Computed values

| formula | space group | system | functional | remark | result |
|---|---|---|---|---|---|
| CaZrP | P4/nmm | (100) surface, 6.2 Å film | GGA-PBEsol | - | density of states within about 0.2 eV of the Fermi energy 1.008 states/eV per atom |
| Ag4LaBa3(110) | P4/mmm | 8.3 Å thick | GGA-PBEsol | - | density of states within about 0.2 eV of the Fermi energy 0.997 states/eV per atom |
| Zn3Ru | - | (100) surface slab, thickness of about 7 Å, with substitution of the outermost Zn by Li | GGA-PBEsol | - | density of states within about 0.2 eV of the Fermi energy 0.623 states/eV per atom; spin polarisation near the Fermi level -12.08 %; max. atomic spin moment ms 0.348 μ_B |
| Nb3Si2 | P4/mbm | (101) surface, 6.2 Å film | r2SCAN meta-GGA | - | density of states within about 0.2 eV of the Fermi energy 0.645 states/eV per atom |
| NiCoLaP2 | - | (100) surface slab, with a thickness of about 8 Å | r2SCAN meta-GGA | - | density of states within about 0.2 eV of the Fermi energy 0.495 states/eV per atom; spin polarisation near the Fermi level 9.47 %; max. atomic spin moment ms 0.998 μ_B |
| Pt4Co(10-11) | R-3m | 9.4 Å thick | r2SCAN meta-GGA | - | density of states within about 0.2 eV of the Fermi energy 1.084 states/eV per atom; spin polarisation near the Fermi level -21.48 %; max. atomic spin moment ms 2.276 μ_B |
| TaPd5Al4 | P4/mmm | (110) surface, 6.3 Å film | GGA-PBEsol | - | density of states within about 0.2 eV of the Fermi energy 0.409 states/eV per atom |
| Rh3Ti2 | - | (001) surface slab, thickness of about 8 Å, with substitution of the outermost Rh by Ni | WC | - | density of states within about 0.2 eV of the Fermi energy 1.307 states/eV per atom |
| Mn5Si(10-10) | P-62m | 7.3 Å thick | GGA-PBEsol | doubtful | density of states within about 0.2 eV of the Fermi energy 0.932 states/eV per atom; spin polarisation near the Fermi level -3.38 %; max. atomic spin moment ms 2.821 μ_B |
| CaZr5N6 | - | (010) film, about 15 Å thick ({110} on the underlying cubic axes), with C for the outermost N | GGA-PBEsol | - | density of states within about 0.2 eV of the Fermi energy 0.402 states/eV per atom |
| ZnAg2F5(110) | Cmcm | 8.0 Å thick | SOGGA | - | density of states within about 0.2 eV of the Fermi energy 0.666 states/eV per atom |
| CuAg2Co2 | R3m | - | GGA-PBEsol | - | density of states within about 0.2 eV of the Fermi energy 0.977 states/eV per atom; spin polarisation near the Fermi level -68.60 %; Hill-averaged shear modulus GH 58.51 GPa; Young's modulus (Voigt–Reuss–Hill average) 156.4 GPa; c11 274.6 GPa; c12 134.7 GPa |
| Zn6HfSc2 | P6/mmm | - | MS-PBEl | - | density of states within about 0.2 eV of the Fermi energy 0.700 states/eV per atom |
| Cu2Sn3 | R-3c | - | r2SCAN meta-GGA | - | density of states within about 0.2 eV of the Fermi energy 0.379 states/eV per atom |
| InAg2BaSe4 | I-42m | - | HSE06 hybrid DFT | - | density of states within about 0.2 eV of the Fermi energy 0.288 states/eV per atom |
| Bi2Sn2Cu3Au(11-20) | P3m1 | 8.6 Å thick | GGA-PBEsol | - | density of states within about 0.2 eV of the Fermi energy 0.451 states/eV per atom |
| Rh3ScY2 | - | (010) surface slab, ≈14-Å-thick layer, film plane {110} in the underlying cubic frame | HISS+SOC | doubtful | density of states within about 0.2 eV of the Fermi energy 0.468 states/eV per atom |
| Co5V2Ta | I4/mmm | - | r2SCAN meta-GGA | - | density of states within about 0.2 eV of the Fermi energy 0.899 states/eV per atom |
| CuAu3(11-20) | R-3m | 7.1 Å thick | r2SCAN meta-GGA | - | density of states within about 0.2 eV of the Fermi energy 0.270 states/eV per atom |
| Al3AuSc2(10-10) | P63/mmc | 9.3 Å thick | HSE06 hybrid DFT | - | density of states within about 0.2 eV of the Fermi energy 0.618 states/eV per atom |
| Au5Ag4Al | P4/mmm | (110) surface, 4.2 Å film | DFT-LDA | - | density of states within about 0.2 eV of the Fermi energy 0.362 states/eV per atom |
| Mn2ErSi2(100) | I4/mmm | 3.8 Å thick | r2SCAN meta-GGA | doubtful | density of states within about 0.2 eV of the Fermi energy 0.760 states/eV per atom |
| Ca3La2 | R-3m | (11-20) surface, 3.7 Å film | HSE06 hybrid DFT | - | density of states within about 0.2 eV of the Fermi energy 1.350 states/eV per atom |
| ZnPdMg3(001) | C2/m | 11.3 Å thick | HSEsol | - | density of states within about 0.2 eV of the Fermi energy 0.381 states/eV per atom |
| Pt8W | I4/mmm | - | HSE06 hybrid DFT | - | density of states within about 0.2 eV of the Fermi energy 0.662 states/eV per atom |
| Ga2AuPt | - | (110) surface slab, about 9 Å thick, orientation given in the ordered crystal's axes, with aluminum in place of the outermost gallium | r2SCAN meta-GGA | - | density of states within about 0.2 eV of the Fermi energy 0.282 states/eV per atom |
| SnIn6Ba2(11-20) | P-3m1 | 13.5 Å thick | GGA-PBEsol | - | density of states within about 0.2 eV of the Fermi energy 0.433 states/eV per atom |
| Ca2LaAg2Ge2 | - | (11-20) film, about 11 Å thick (on the ordered crystal's own axes), with Cu for the outermost Ag | vdW-DF-cx | - | density of states within about 0.2 eV of the Fermi energy 0.469 states/eV per atom |
| Ir5Fe4V4(100) | I4/m | 4.7 Å thick | r2SCAN meta-GGA | doubtful | density of states within about 0.2 eV of the Fermi energy 0.597 states/eV per atom; spin polarisation near the Fermi level -12.07 %; max. atomic spin moment ms 3.174 μ_B |
| Rh8V | - | (100) surface slab, thickness ≈ 8 Å, indexed as {110} in the underlying cubic cell, Co substituted for the outermost Rh | BEEF-vdW | doubtful | density of states within about 0.2 eV of the Fermi energy 1.428 states/eV per atom; spin polarisation near the Fermi level -36.59 %; max. atomic spin moment ms 1.939 μ_B |
| Ba4Sr3Ca2 | C2/m | (110) surface, 12.5 Å film | HSE06 hybrid DFT | doubtful | density of states within about 0.2 eV of the Fermi energy 1.122 states/eV per atom |
| Bi2AuTe | R-3m | - | SOGGA | doubtful: it relaxed to a cell whose proportions differ from the given one's by over 8% | density of states within about 0.2 eV of the Fermi energy 0.496 states/eV per atom; average electron speed at the Fermi level 11.30 10⁵ m/s |